First-principles data

low-density amorphous structure of InGaZnO₄ at 5.24 grams per cubic centimetre, In atom (with a share of the trapped electrons; neighbours O at 2.07, 2.18, 2.20, 2.37 and 2.37 Å; nearest metal In at 2.83 Å; 2.79 Å from the defect) at interstitial H (charge -1; as a hydroxyl; nearest metals Zn at 2.5 Å, Zn at 2.6 Å, In at 2.8 Å, Ga at 2.9 Å and Zn at 3.1 Å) by DFT-r2SCAN (remark: a learned potential made the glass; the structure isn't a minimum in HSE06; metals trap two of the electrons, and in HSE06 such forms are almost never as stable as charge +1) → gain of s electrons in the atom's sphere (relative to the same atom without the defect) 0.05
In-Ga-O in the amorphous phase (In:Ga at. ratio 1:2), Ga atom (with a share of the trapped electrons; neighbours O at 1.89, 1.92 and 2.04 Å; nearest metal Ga at 2.41 Å; 1.59 Å from the defect) at an O vacancy (charge 0; the missing O was bonded to 3 Ga; nearest metals Ga at 1.6 Å, Ga at 2.0 Å, Ga at 2.1 Å, In at 3.3 Å and Ga at 3.4 Å) by DFT-r2SCAN (remark: a learned potential made the glass; includes a lasting rearrangement of the glass) → gain of s electrons in the atom's sphere (relative to the same atom without the defect) 0.15
amorphous mixed oxide of indium, gallium and zinc in the atomic proportions 1:3:6, Ga atom (with a share of the trapped electrons; neighbours O at 1.84, 1.87 and 1.90 Å; nearest metal In at 2.63 Å; 1.93 Å from the defect) at an O vacancy (charge 0; the missing O was bonded to 1 In, 1 Ga and 2 Zn; nearest metals In at 1.6 Å, Ga at 1.9 Å, Zn at 2.1 Å, Zn at 2.1 Å and Zn at 3.5 Å) by DFT-r2SCAN (remark: a learned potential made the glass) → gain of s electrons in the atom's sphere (relative to the same atom without the defect) 0.07
In-Zn-O in the amorphous phase (In:Zn at. ratio 2:1), In atom (with a share of the trapped electrons; neighbours O at 2.05, 2.12 and 2.35 Å; nearest metal In at 2.77 Å; 2.67 Å from the defect) at interstitial H (charge -1; as a hydroxyl; nearest metals Zn at 2.4 Å, Zn at 2.5 Å, In at 2.7 Å, In at 2.8 Å and In at 3.0 Å) by DFT-r2SCAN (remark: a learned potential made the glass; metals trap two of the electrons, and in HSE06 such forms are almost never as stable as charge +1; includes a lasting rearrangement of the glass) → gain of s electrons in the atom's sphere (relative to the same atom without the defect) 0.15
amorphous In2O3, In atom (with a share of the trapped electrons; neighbours O at 2.08, 2.08, 2.19 and 2.25 Å; nearest metal In at 2.88 Å; 1.7 Å from the defect) at an O vacancy (charge 0; the missing O was bonded to 4 In; nearest metals In at 1.7 Å, In at 2.2 Å, In at 2.3 Å, In at 2.6 Å and In at 3.8 Å) by DFT-r2SCAN (remark: a learned potential made the glass; it may ionize in a larger cell; includes a lasting rearrangement of the glass) → gain of s electrons in the atom's sphere (relative to the same atom without the defect) 0.07
amorphous In-Zn oxide (In:Zn = 5:1), In atom (with a share of the trapped electrons; neighbours O at 2.10, 2.17 and 2.24 Å; nearest metal In at 2.78 Å; 3.39 Å from the defect) at an O vacancy holding one H (charge -1; as H on metal; the missing O was bonded to 3 In; nearest metals In at 1.9 Å, In at 2.0 Å, In at 3.4 Å, In at 3.5 Å and Zn at 3.5 Å) by DFT-r2SCAN (remark: a learned potential made the glass; it may ionize in a larger cell; metals trap two of the electrons, and in HSE06 such forms are almost never as stable as charge +1) → gain of s electrons in the atom's sphere (relative to the same atom without the defect) 0.24